orthorhombic Cd3Hg2S4Te [Imm2], +3% biaxial strain parallel to (100), zero out-of-plane strain by PET-MAD-S 1.6 (machine-learned potential) => lowest optical phonon at the zone centre (negative if imaginary) 16.66 cm⁻¹